formula	symmetry	system	method	remark	result
La-Ag-Zn compound LaAg$_2$Zn$_{10}$	P$\bar{1}$	neutral zinc vacancy defect (VZn) (next to 2 Ag, 1 La and 11 Zn), 26-atom cell	v2-sregTM	doubtful	density of states within about 0.4 eV of the Fermi level 0.393 states/eV per atom
Pt2Pd7	P-62m	(10-10) surface, 19.7 Å film	DFT (r2SCAN)	-	mean distance to the nearest neighbour 2.662 Å; distance between the film's outermost nuclei 17.80 Å; shortest distance between two atoms 2.621 Å
Fe$_2$PVO$_7$	-	(010)-cut slab, about 8 Å thick ({11-20} on the underlying hexagonal axes)	DFT (PBEsol)	-	calculated band gap 0.32 eV
AlPS$_3$Se	P1	bromine atom occupying a sulfur lattice site (BrS) (site 2 of 3), 1 in 18	rev-vdW-DF2	doubtful: it includes the strain energy of another functional's geometry	substitution energy 0.58 eV
LaNbPO	P4/nmm	-	DFT (PBEsol)	without LO-TO splitting	highest zone-center phonon 446 cm⁻¹
Sr$_2$PtNi$_3$Sb$_4$ (strontium platinum nickel antimonide)	P$\bar{4}$m2	-	optB88-vdW	-	density of states within about 0.4 eV of the Fermi level 0.566 states/eV per atom
La2RuPt3P4	P-4m2	Sc substituting for La, 1 in 8	hybrid DFT (HSE06)	-	substitution energy 1.52 eV
CuAuO$_2$ (copper gold oxide)	I4$_1$22	tin atom occupying a gold lattice site (SnAu), 1 in 8	DFT (PBEsol)	-	density of states within about 0.4 eV of the Fermi level 0.466 states/eV per atom
Mo-Rh-Pt compound Mo$_2$RhPt	Pmm2	neutral platinum vacancy defect (VPt), 32-atom cell	hybrid DFT (HSE06)	-	density of states within about 0.4 eV of the Fermi level 0.553 states/eV per atom
Ta-Nb-Co compound Ta$_3$NbCo$_{12}$	P$\bar{6}$m2	neutral tantalum vacancy defect (VTa) (site 1 of 2), 48-atom cell, from the pure elements	SevenNet-l3i5 (machine-learned potential)	-	formation energy 2.90 eV
Ca-Au-Bi compound CaAuBi$_2$	I4/mmm	-	hybrid DFT (HSE06)	-	calculated band gap 0.00 eV
TiIrCoGe (titanium iridium cobalt germanide)	I$\bar{4}$m2	(100) face, 3.8 Å film	DFT (r2SCAN)	-	mean distance to the nearest neighbour 2.251 Å; distance between the film's outermost nuclei 2.298 Å; shortest distance between two atoms 2.115 Å
Sr-Ir-Ga compound Sr$_3$Ir$_2$Ga$_4$	C2/m	-	hybrid DFT (HSE06)	-	density of states within about 0.4 eV of the Fermi level 0.492 states/eV per atom
Cd3Zn2SeTe4	Imm2	(010) surface, 4.4 Å film	hybrid DFT (HSE06)	-	electron affinity 3.38 eV
Zr$_2$TiSiO$_8$	Cmm2	neutral zirconium vacancy defect (VZr) (site 2 of 2), 48-atom cell	optB88-vdW	-	net spin moment of the cell 2.002 μB; largest spin moment on one atom 0.588 μB
Mg-La-Pt compound Mg$_2$LaPt	Cmcm	(010) face, 15.5 Å film	rev-vdW-DF2	-	work function 2.74 eV
ScMoB$_2$ (scandium molybdenum boride)	Amm2	-	MACE-MPA-0 (machine-learned potential)	-	bulk modulus 201 GPa
MgCdSe$_2$ (magnesium cadmium selenide)	Pmc2$_1$	neutral selenium vacancy defect (VSe) (site 2 of 2), 32-atom cell, from the pure elements	DFT (PBEsol)	-	formation energy 3.04 eV
MgCd$_5$Zn$_6$S$_9$Se$_3$	Cm	close pair	r²SCANh	doubtful: it includes the strain energy of another functional's geometry	interaction energy of the pair (negative for attraction) 0.021 eV
In$_7$GaPAs$_7$	P1	neutral indium vacancy defect (VIn) (site 3 of 7), 32-atom cell, from the pure elements	vdW-DF-cx	doubtful: it includes the strain energy of another functional's geometry	formation energy 2.90 eV
Ag$_3$Hg$_2$In$_3$Te$_4$Se$_4$	P2	-	PET-MAD-S 1.6 (machine-learned potential)	-	highest zone-centre vibration of the computed cell 195.5 cm⁻¹; energy of mixing from Ag3Hg2In3Te8 and Ag3Hg2In3Se8 in the P-4 structure 9.386 meV/atom
Rh-Ni compound RhNi$_3$	Pm$\bar{3}$m	-	vdW-DF-cx	doubtful: it includes the strain energy of another functional's geometry	formation energy 0.04 eV per atom
CsAgO (cesium silver oxide)	I4/mmm	lead atom occupying a silver lattice site (PbAg), 1 in 12	hybrid DFT (HSE06)	-	lattice constant a 10.51 Å; lattice constant c 6.166 Å; mean distance from the doped site to its 2 nearest neighbours 2.180 Å; change in volume per atom 1.989 %
Ga6N5Sb	Pm	-	DFT (r2SCAN)	-	lattice constant a 5.908 Å; lattice constant b 3.300 Å; lattice constant c 8.400 Å